With r²SCAN, we obtain for Ge(Sn) in chalcopyrite BeSnAs2 (#122) (1 out of 8) an energy of substitution of 0.2 eV. With GGA-PBEsol, we obtain for N(O) in tetragonal Cu2O (#134) (+0.8% biaxial strain in the (001) plane, 1/8 doping) an energy of substitution of 2.4 eV. With DFT-LDA, we obtain for Te(As) in trigonal SrZn2As2 (#164) (1 out of 12) (remark: doubtful: it includes the strain energy of another functional's geometry) an energy of substitution of 0.6 eV. Calculations on Ag(Cd) in hexagonal CaCdGeP2 (#186) (1 out of 6) with r²SCAN (remark: doubtful: it includes the strain energy of another functional's geometry) yield an energy of substitution of 0.9 eV. Calculations on Be(Al) (next to 3 As and 1 Sb) in monoclinic Al3As2Sb (#8) (1 out of 15) with GGA-PBE yield an energy of substitution of 1.0 eV. Calculations on Sr substituting for Cs in CsCd4As3 (P4/mmm) (1 in 4) with PET-MAD-S 1.6+D3(BJ) (machine-learned potential) yield an energy of substitution of -0.3 eV. Calculations on Te substituting for Se in wurtzite CdSe (P63mc) (1 in 18) with optB88-vdW (remark: doubtful: it includes the strain energy of another functional's geometry) yield an energy of substitution of 0.6 eV. With GGA-PBEsol, we obtain for Bi(Si) in B20 CoSi (1 out of 16) (remark: doubtful: it includes the strain energy of another functional's geometry) an energy of substitution of 5.0 eV. Calculations on Bi(Sn) in half-Heusler ScAuSn (1 out of 8) with r²SCAN (remark: doubtful: it includes the strain energy of another functional's geometry) yield an energy of substitution of 1.0 eV. Calculations on Se substituting for As (site 3 of 3) in Al2AsSb (P1) (1 in 6) with r²SCAN (remark: doubtful: it includes the strain energy of another functional's geometry) yield an energy of substitution of 0.6 eV. Calculations on O(N) (site 3 of 4) in monoclinic Si2GeN4 (#11) (1 out of 16) with PBE+D3(BJ) (remark: doubtful: it includes the strain energy of another functional's geometry) yield an energy of substitution of 0.1 eV. With optB88-vdW, we obtain for W substituting for Ti (next to 4 C and 2 N) in Ti2CN (P4/mmm) (1 in 16) (remark: doubtful: it includes the strain energy of another functional's geometry) an energy of substitution of 2.2 eV. With MACE-MPA-0 (machine-learned potential), we obtain for As(Se) (site 1 of 3) in trigonal Cd2SSe (#156) (1 out of 9) an energy of substitution of 1.4 eV. Calculations on S(Sb) (site 1 of 2) in trigonal In3PSb2 (#156) (1 out of 8) with PBE+SOC yield an energy of substitution of -0.4 eV. Calculations on Sc(Hf) (site 1 of 2) in orthorhombic Hf3ZrO8 (#25) (1 out of 6) with GGA-PBE (remark: doubtful: it includes the strain energy of another functional's geometry) yield an energy of substitution of 2.9 eV. Calculations on S substituting for Se (next to 3 Mo) in TaMoSe4 (P-6m2) (1 in 16) with rev-vdW-DF2 yield an energy of substitution of -0.4 eV. With PET-OMat-S (machine-learned potential), we obtain for Ga substituting for Ge (next to 1 Ge and 3 Si) in SnGe2Si5 (P3m1) (1 in 8) an energy of substitution of 0.0 eV. With PET-MAD-S 1.6 (machine-learned potential), we obtain for vanadium substituting for W in orthorhombic WMoO6 (#63) (1 out of 4) an energy of substitution of 1.6 eV. Calculations on Mg(Zn) (next to 5 Pt and 1 Zn) in monoclinic Pt3Zn3Ge2 (#6) (1 out of 12) with GGA-PBE (remark: doubtful: it includes the strain energy of another functional's geometry) yield an energy of substitution of -0.4 eV. Calculations on W substituting for Mo in NbMoN2 (P-3m1) (1 in 8) with LAK (remark: doubtful: it includes the strain energy of another functional's geometry) yield an energy of substitution of 0.4 eV. With optB88-vdW, we obtain for S(N) in sinoite (Si2N2O) (1 out of 12) (remark: doubtful: it includes the strain energy of another functional's geometry) an energy of substitution of 4.8 eV. With r²SCAN, we obtain for In(Si) (site 3 of 8) in monoclinic SnGeSi4 (#8) (1 out of 24) an energy of substitution of 0.9 eV. Calculations on P substituting for Te (3-fold site) in pilsenite (Bi4Te3) (R-3m) (1 in 12) with PBE+D3(BJ) yield an energy of substitution of 0.9 eV. Calculations on Al(Ni) in γ-Ni2SiO4 (1 out of 8) with vdW-DF-C09 (remark: doubtful: it includes the strain energy of another functional's geometry) yield an energy of substitution of -4.6 eV.